Calculated properties

Calculations on ScGe (space group Cmcm) with r2SCAN yield a plasma energy of 4.0 eV, a root mean square Fermi speed of 0.50 ×10⁶ m/s, a coupling weighted logarithmic mean phonon energy of 20 meV, a coupling weighted root mean square phonon energy of 23 meV, a lambda times mean square phonon energy of 140 meV² and a phonon energy below which half of lambda lies of 22 meV.
Calculations on Sr3Ta2O8 (space group C2/c) with r2SCAN yield a vibrational free energy (50 K) of 61 meV/atom, a vibrational free energy (100 K) of 59 meV/atom, a vibrational free energy (200 K) of 48 meV/atom, a vibrational free energy (298 K) of 30 meV/atom, a vibrational free energy (600 K) of -65 meV/atom and a vibrational free energy (1000 K) of -245 meV/atom.
With r2SCAN, we obtain for PdGa (space group P2_13) a superconducting temperature at other mu star (0.10) of 0.00 K and a superconducting temperature at other mu star (0.16) of 0.00 K.
Calculations on hexagonal lithium zinc antimonide (T = 300 K) with r2SCAN yield a median free path (heat carriers) of 11 nm, a median speed (heat carriers) of 2.1 km/s and a median lifetime (heat carriers) of 4.6 ps.